Calculations on gaseous ZrF4(AsH3) (name: (arsine)tetrafluorozirconium) with ωB97M-V//ωB97X-D3(BJ) (remark: not checked against measurements) yield a vertical ionization energy of 11.40 eV, an adiabatic ionization energy (the cation is in loosely held pieces) of 9.55 eV, an adiabatic electron affinity of 0.33 eV and an anion vertical detachment energy of 1.28 eV.

Calculations on gaseous GeCl2I (name: dichloroiodogermyl radical) with CCSD(T)//ωB97X-D3(BJ) (remark: not checked against measurements) yield a vertical ionization energy of 8.99 eV, an adiabatic ionization energy of 8.08 eV and an adiabatic electron affinity of 3.82 eV.

Calculations on gaseous SnCl2(NMe3) (name: dichloro(trimethylamine)tin) with r²SCAN-D4//ωB97X-D3(BJ) (remark: not checked against measurements) yield a vertical ionization energy of 8.57 eV, an adiabatic ionization energy of 8.20 eV, an adiabatic electron affinity (the anion is in loosely held pieces) of 0.72 eV and an anion vertical detachment energy (the anion is in loosely held pieces) of 1.92 eV.

With r²SCAN-D4//ωB97X-D3(BJ), we obtain for gaseous IrMeCl3 (name: trichloro(methyl)iridium) (remark: not checked against measurements) a vertical ionization energy of 8.90 eV, an adiabatic ionization energy of 8.61 eV and a vertical electron affinity of 2.69 eV.

With r²SCAN-D4//ωB97X-D3(BJ), we obtain for gaseous TeOF2 (name: difluorooxotellurium) (remark: not checked against measurements) a vertical ionization energy of 11.38 eV, an adiabatic ionization energy of 10.96 eV, a vertical electron affinity of 0.61 eV and an anion vertical detachment energy of 3.38 eV.

Calculations on gaseous HO2 (name: hydroperoxyl radical) with B2GP-PLYP-D3(BJ)//ωB97X-D3(BJ) (remark: not checked against measurements) yield a vertical ionization energy of 11.48 eV, a vertical electron affinity of 0.43 eV and an anion vertical detachment energy of 1.38 eV.

Calculations on gaseous Sn(CF3) (name: (trifluoromethyl)tin) with B2GP-PLYP-D3(BJ)//ωB97X-D3(BJ) (remark: not checked against measurements) yield a vertical ionization energy of 7.78 eV, an adiabatic ionization energy of 7.69 eV, a vertical electron affinity of 1.53 eV, an adiabatic electron affinity of 1.64 eV and an anion vertical detachment energy of 1.71 eV.

Calculations on gaseous AsH2(OtBu) (name: (tert-butoxy)arsine) with ωB97M-V//ωB97X-D3(BJ) (remark: not checked against measurements) yield a vertical ionization energy of 9.68 eV.

Calculations on gaseous 1-C4H8 (name: 1-butene) with B2GP-PLYP-D3(BJ)//ωB97X-D3(BJ) yield a vertical ionization energy of 9.72 eV and an adiabatic ionization energy of 9.35 eV.

With r²SCAN-D4//ωB97X-D3(BJ), we obtain for gaseous [AlMe2Cl]2 (name: chlorodimethylaluminium dimer) (remark: this method's mean absolute error is over its lab check's limit) a vertical ionization energy of 8.81 eV.

With B2GP-PLYP-D3(BJ)//ωB97X-D3(BJ), we obtain for gaseous Li(allyl) (name: (allyl)lithium) (remark: not checked against measurements) a vertical ionization energy of 6.86 eV and an adiabatic ionization energy of 6.46 eV.

Calculations on gaseous SnH2I2 (name: dihydridodiiodotin) with B2GP-PLYP-D3(BJ)//ωB97X-D3(BJ) (remark: not checked against measurements) yield a vertical ionization energy of 9.34 eV, an adiabatic ionization energy of 9.02 eV and an adiabatic electron affinity of 1.72 eV.

With B2GP-PLYP-D3(BJ)//ωB97X-D3(BJ), we obtain for gaseous BMeCl2 (name: dichloro(methyl)borane) a vertical ionization energy of 11.45 eV and an adiabatic ionization energy of 10.86 eV.

Calculations on gaseous SiH(NMe2)2 (name: bis(dimethylamido)hydridosilicon) with ωB97M-V//ωB97X-D3(BJ) (remark: not checked against measurements) yield a vertical ionization energy of 6.61 eV, an adiabatic ionization energy of 5.32 eV, a vertical electron affinity of 0.29 eV, an adiabatic electron affinity of 1.12 eV and an anion vertical detachment energy of 2.01 eV.

With PBE0-D3(BJ)//ωB97X-D3(BJ), we obtain for gaseous NiPr (name: isopropylnitrene) (remark: not checked against measurements) a vertical ionization energy of 10.26 eV, an adiabatic ionization energy (the cation is rearranged) of 6.35 eV, a vertical electron affinity of 0.04 eV and an anion vertical detachment energy of 0.26 eV.

Calculations on gaseous Zr(NEtMe)3 (name: tris(ethylmethylamido)zirconium) with B2GP-PLYP-D3(BJ)//ωB97X-D3(BJ) (remark: not checked against measurements) yield a vertical ionization energy of 5.04 eV and an adiabatic ionization energy (the cation is rearranged) of 4.62 eV.